Calculated properties

r²SCAN run on TaNiAs (Pnma), neutral As vacancy, As-rich finished: formation energy = 2.17 eV
r2SCAN+rVV10 run on K4Ho3BiTe8 (R-3m), neutral Te vacancy, site 18h at 0.16 0.84 0.1, Te-rich finished: formation energy = 3.05 eV
r²SCAN run on Ca3Ga2N4 (C2/c, monoclinic), neutral vacancy on the Ca sublattice (VCa), Wyckoff 4e, x = 0, y = 0.1, z = 0.25, calcium-rich growth conditions finished: formation energy = 4.49 eV
r²SCAN run on Ta3S2 (Aem2, orthorhombic), neutral vacancy on the Ta sublattice (VTa), 8d site (0.1, 0.11, 0.25), Ta-rich conditions finished: formation energy = 4.11 eV
r²SCAN run on CaCuSi4O10 (P4/ncc), neutral Si vacancy, Si-rich finished: formation energy = 13.14 eV
r²SCAN run on HfMn2Pt9 (P4/mmm, tetragonal), neutral vacancy on the Mn sublattice (VMn), manganese chemical potential at its upper limit finished: formation energy = 2.81 eV
r²SCAN run on scandium tantalate (Pnc2, orthorhombic), neutral vacancy on the Ta sublattice (VTa), tantalum chemical potential at its upper limit finished: formation energy = 16.28 eV
r²SCAN run on magnesium selenite (Pnma, orthorhombic), neutral vacancy on the Mg sublattice (VMg), magnesium chemical potential at its upper limit finished: formation energy = 8.51 eV
r²SCAN run on CaNb2O4 (Pbcm), neutral Ca vacancy, Ca-rich finished: formation energy = 4.16 eV
r²SCAN run on β-bismuth niobate, neutral vacancy on the Bi sublattice (VBi), Wyckoff position 2i (0.27, 0.12, 0.63), Bi-rich limit finished: formation energy = 6.19 eV
r²SCAN run on Nb4VS8 (P63/mmc), neutral S vacancy, site 4f at 1/3 2/3 0.12, S-rich finished: formation energy = 3.45 eV
r²SCAN run on BiGa2Al(BO3)4 (C2, monoclinic), neutral vacancy on the O sublattice (VO), 4c site (0.09, 0.88, 0.37), under O-rich conditions finished: formation energy = 5.66 eV
r²SCAN run on BaGa4O7 (P63/m, hexagonal), neutral vacancy on the O sublattice (VO), Wyckoff position 2a at (0, 0, 0.25), O-rich limit finished: formation energy = 4.85 eV
r²SCAN run on LiEr3Hg2 (Cmmm, orthorhombic), neutral vacancy on the Er sublattice (VEr), 4j, frac. coords. 0 0.17 0.5, μ_Er at the Er-rich limit finished: formation energy = 1.67 eV
r²SCAN run on CoRu3 (P-6m2, hexagonal), neutral vacancy on the Ru sublattice (VRu), 2h site at (1/3, 2/3, 0.25), Ru-rich conditions finished: formation energy = 2.41 eV
r²SCAN run on Zn5TeSe4 (I-4m2, tetragonal), neutral vacancy on the Te sublattice (VTe), tellurium chemical potential at its upper limit finished: formation energy = 3.01 eV
r²SCAN run on 8H-ZnS (P63mc), neutral S vacancy, site 2b at 1/3 2/3 0.84, S-rich finished: formation energy = 4.02 eV
r²SCAN run on lanthanum oxysulfate (C2/c, monoclinic), neutral vacancy on the La sublattice (VLa), lanthanum chemical potential at its upper limit finished: formation energy = 13.39 eV
r²SCAN run on Mg15Cr (P-6m2, hexagonal), neutral vacancy on the Mg sublattice (VMg), 2h site at (1/3, 2/3, 0.25), Mg-rich conditions finished: formation energy = 0.78 eV
r²SCAN run on two-layer pseudowollastonite (calcium metasilicate), neutral vacancy on the Ca sublattice (VCa), 4c site (0.25, 0.25, 0), under Ca-rich conditions finished: formation energy = 11.62 eV
r²SCAN run on delafossite CuAlO2 (R-3m), neutral Cu vacancy, Cu-rich finished: formation energy = 1.14 eV
r2SCAN+rVV10 run on In7AlSb8 (F-43m, cubic), neutral vacancy on the Al sublattice (VAl), aluminum chemical potential at its upper limit finished: formation energy = 2.41 eV
r2SCAN+rVV10 run on Zn2TeSe (P3m1, trigonal), neutral vacancy on the Te sublattice (VTe), tellurium chemical potential at its upper limit finished: formation energy = 2.99 eV
r²SCAN run on CaNi2As2 (I4/mmm, tetragonal), neutral vacancy on the Ni sublattice (VNi), nickel chemical potential at its upper limit finished: formation energy = 0.27 eV
r²SCAN run on CoUS3 (Pnma, orthorhombic), neutral vacancy on the U sublattice (VU), uranium chemical potential at its upper limit finished: formation energy = 6.64 eV
r2SCAN+rVV10 run on CaAuBi (F-43m, cubic), neutral vacancy on the Ca sublattice (VCa), calcium chemical potential at its upper limit finished: formation energy = 2.89 eV
r²SCAN run on CuAl2Si2O7F2 (Pnma, orthorhombic), neutral vacancy on the Cu sublattice (VCu), copper chemical potential at its upper limit finished: formation energy = 4.88 eV
r²SCAN run on Ti4ON3 (Pm-3m, cubic), neutral vacancy on the N sublattice (VN), nitrogen chemical potential at its upper limit finished: formation energy = 2.98 eV
r²SCAN run on AuAl (P21/m), neutral Al vacancy, site 2e at 0.55 0.25 0.32, Al-rich finished: formation energy = 1.09 eV
r²SCAN run on B-type aluminum metaphosphate (P21/c, monoclinic), neutral vacancy on the P sublattice (VP), Wyckoff 4e, x = 0.42, y = 0.61, z = 0.21, phosphorus-rich growth conditions finished: formation energy = 10.76 eV
r²SCAN run on CaNiGe2 (Cmcm, orthorhombic), neutral vacancy on the Ni sublattice (VNi), nickel chemical potential at its upper limit finished: formation energy = 1.23 eV
r2SCAN+rVV10 run on chalcopyrite ZnSnAs2 (I-42d), neutral Zn vacancy, Zn-rich finished: formation energy = 2.23 eV